Calculated properties

Formula; System; Method; Sb-P distance at the transition state (a bond that the reaction forms) [Å]; C-In distance at the transition state (a bond that the reaction forms) [Å]; Sb-C distance at the transition state (a bond that the reaction breaks) [Å]
clean (110)-oriented InP surface; "reaction Sb(CH3)3(g) → Sb(CH3)2* + CH3* (dissociative adsorption; Sb(CH3)2 goes to the P atom and CH3 to the In atom) at two bonded surface atoms (bare In and bare P), calculated in a cell of 1.47 square nanometers"; r2SCAN+rVV10; 2.96; 2.31; 2.87